Computed values

Within ωB97X-D3(BJ), the reactant complex of the gas-phase abstraction Nb((CH3)3CN)(N(CH3)2)3 + OH → Nb((CH3)3CN)(CH3NCH2)(N(CH3)2)2 + H2O (doublet) is found to have a length of the C–H bond that is cleaved in the reaction of 1.10 Å, a carbon-hydrogen bond order from Mayer analysis for the bond that the reaction breaks of 0.95, a separation of the oxygen and hydrogen atoms between which the reaction forms a bond of 2.26 Å and a Mayer bond order of the new O–H bond made by the reaction of 0.00.
Ir(Me-amd)(CO)2 + Cl → Ir(CH3NC(CH3)NCH2)(CO)2 + HCl in the gas phase (Me-amd: N,N'-dimethylacetamidinate) was studied in ωB97X-D3(BJ), where its internuclear separation of the reacting C–H bond in the first reactant equals 1.10 Å, its Mayer bond order (MBO) of the reactive C–H bond in the first reactant equals 0.95, its Hirshfeld partial charge on the Ir atom of the first reactant equals 0.06 e and its q_Hirshfeld(C) at the reaction site in the first reactant equals -0.07 e.